Q: What does r²SCAN+rVV10 give for a hafnium-on-aluminum substitution (Hf_Al) in rhombohedral perovskite LaAlO3 (1 in 8)?
A: The ΔE_sub is 1.99 eV.

Q: What does PET-OMat-S (machine-learned potential) give for ScNbP (space group Pnma)?
A: The ΔEf is -1.04 eV per atom.

Q: What does r2SCAN give for In6GaAs3Sb4 (space group Cm, No. 8)?
A: The cell parameter a is 19.40 angstrom, the unit-cell edge length b is 4.463 angstrom, the unit-cell edge length c is 10.89 angstrom, the D_calc is 5.574 g cm⁻³, the average nearest-neighbour interatomic distance is 2.675 angstrom and the conventional-cell β is 111.8 deg.

Task: estimate the r2SCAN result for a titanium-on-zirconium substitution (Ti_Zr) in HfZrO (space group P2_1/c, No. 14) (1 in 8).
Answer: density of electronic states g(E) within roughly 0.4 eV on either side of the Fermi level 0.365 states/eV per atom

Q: What does PBEsol give for a neutral C vacancy (next to 6 Ta) in TaWC (space group P-3m1) (48-atom cell)?
A: The density of electronic states g(E) within roughly 0.4 eV on either side of the Fermi level is 0.430 states/eV per atom.

Q: What does GW (G0W0 from r²SCAN) give for In2GaAlO6 (space group R-3, No. 148)?
A: The calculated band gap Eg is 3.79 eV.

Q: What does HSE06 give for YZr4N4 (space group I4/m, No. 87)?
A: The density of electronic states g(E) within roughly 0.4 eV on either side of the Fermi level is 0.278 states/eV per atom.

Q: What does GFN1-xTB (tight binding) give for a chlorine-on-selenium substitution (Cl_Se) (next to 1 Ti and 2 Zr) in ZrTiSe4 (space group P2/m, No. 10) (1 in 16) (remark: doubtful: it relaxed to a cell whose proportions differ from the given one's by over 8%)?
A: The density of electronic states g(E) within roughly 0.4 eV on either side of the Fermi level is 1.304 states/eV per atom.

Q: What does PBEsol+DMFT give for Co2PdNi5 (space group R3m, No. 160)?
A: The long-time d-shell moment in the paramagnet (maximum over sites) is 1.143 Bohr magnetons and the instantaneous d-shell moment (maximum over sites) is 1.747 Bohr magnetons.

Task: estimate the r2SCAN result for a (100)-oriented Ta2WB2 surface (space group P4/mbm, No. 127) (15.2 Å film).
Answer: density of electronic states g(E) within roughly 0.2 eV on either side of the Fermi level 0.375 states/eV per atom

Task: estimate the r²SCAN+rVV10 result for FePtNi2 (space group I-4m2, No. 119).
Answer: ΔEf -0.21 eV per atom

Task: estimate the MACE-MPA-0 (machine-learned potential) result for Cu substituting for Pd (site 1 of 3) in Sr2Pd4ZnP3 (space group P-4m2) (1 in 16).
Answer: ΔE_sub 0.53 eV

Q: What does r2SCAN give for HfWSi (space group Pnma, No. 62)?
A: The cell parameter a is 6.902 angstrom, the unit-cell edge length b is 3.504 angstrom and the unit-cell edge length c is 8.155 angstrom.

Task: estimate the PBEsol result for an arsenic-on-silicon substitution (As_Si) (next to 4 Mo, 1 Si and 4 Ti) in Ti2Mo3Si4 (space group P2_1/c, No. 14) (1 in 16).
Answer: ΔE_sub 0.60 eV

Task: estimate the rev-vdW-DF2 result for GaAl4N5 (space group I-4, No. 82) (remark: doubtful).
Answer: electron effective mass 0.38 mₑ

Task: estimate the r2SCAN result for a tin-on-gallium substitution (Sn_Ga) in Ta2MoGa (space group P4/mmm, No. 123) (1 in 8).
Answer: density of electronic states g(E) within roughly 0.4 eV on either side of the Fermi level 0.529 states/eV per atom